| Crystal | Space group | Case | Functional | Remark | Result |
|---|---|---|---|---|---|
| (11-20) CsRbY2Se4 surface | P-6m2, hexagonal | film 8.4 angstroms in thickness | DFT-HSE06 | - | E_vac − E_VBM 4.84 eV |
| Co2PdAu6 | C2/m | - | DFT-PBEsol | - | atomic volume 15.4 Å^3/atom |
| (110) MnCu3Al4 surface | P4/mmm, tetragonal | film 10.3 angstroms in thickness | DFT (LDA) | doubtful: it includes the strain energy of another functional's geometry | surface formation energy 1.06 J m⁻² |
| chalcopyrite-type zinc silicon phosphide | - | substitutional ruthenium impurity at the zinc site, x_Ru = 6.25% | DFT-HSE06 | - | calculated gap between the highest occupied and lowest unoccupied levels 0.990 eV; total spin moment per cell 2 μB; largest on-site spin moment 0.992 μB |
| Pt9Pd2Zn | P4/mmm, tetragonal | neutral zinc vacancy defect, 48-atom supercell | DFT-r2SCAN | - | DOS within ~0.4 eV of EF 1.183 states/eV per atom |
| Nb4AlC2As | P-6m2 | - | DFT-PBEsol | - | lowest optical phonon frequency at Γ (imaginary shown as negative) 100.3 1/cm |
| Mg3ZnS2Se2 | Pm, monoclinic | - | DFT-HSE06 | - | calculated energy band gap 3.43 eV |
| Ca5Cu2Cd | Fmmm, orthorhombic | substitutional aluminum impurity at the cadmium site, sublattice concentration 1/4 | PET-MAD-S 1.6 (machine-learned potential) | - | substitution energy E_sub 0.28 eV |
| BaSrBi | P4/nmm, tetragonal | - | DFT-HSE06 | - | atomic volume 42.9 Å^3/atom |
| MgAgCl3 | P21/m, monoclinic | neutral silver vacancy defect, 40-atom supercell | DFT-r2SCAN | doubtful | total spin moment per cell 1 μB |
| L12 TiRh3 | - | substitutional copper impurity at the rhodium site, x_Cu = 8.33% | DFT-r2SCAN | - | DOS within ~0.4 eV of EF 0.793 states/eV per atom |
| T′-lanthanum cuprate | I4/mmm, tetragonal | substitutional rhodium impurity at the copper site, sublattice concentration 1/5 | DFT-HSE06 | - | electron spin polarization in an energy window around EF -84.03 %; largest on-site spin moment 0.747 μB |
| LaAg6Al6 | C2/m, monoclinic | neutral silver vacancy defect (site 1 of 3), supercell size: 26 atoms, reference: pure elements | PET-OMat-S (machine-learned potential) | - | E_f 0.71 eV |
| Rb2SrSn2Se4 | C2/m | (010) surface, 4.2 Å film | HISS | - | CBM depth below vacuum 3.12 eV |
| Ba2CaAg2S4 | C2/m | (010) surface, 6.1 Å film | vdW-DF-C09 | - | CBM depth below vacuum 2.85 eV |
| Ti3V2C5 | - | (010)-oriented slab, thickness ≈ 8 Å, Cr substituted for the outermost Ti | DFT-PBEsol | - | DOS within ~0.2 eV of EF 0.643 states/eV per atom; electron spin polarization in an energy window around EF 1.02 % |